Simulation summary

[DFT (PBE)] monoclinic MoWSi4 in C2/m: N(E) within ~0.2 eV of EF = 0.089 states/eV per atom
[WC] Pd in Fm-3m, (111) surface, 4.5 Å film: N(E) within ~0.2 eV of EF = 2.336 states/eV per atom